Calculations on LaAlPAs (P3m1) with LDA yield a lowest zone-center optical phonon frequency (negative if imaginary) of 27.43 1/cm.